InGa₃P₃As [#38]
functional: PBEsol
volume: 22 Å³/atom

ordered MoS₀.₂₅Se₁.₇₅ [#6], +2% uniaxial strain parallel to [100]
functional: r2SCAN+D3(BJ)
volume: 20 Å³/atom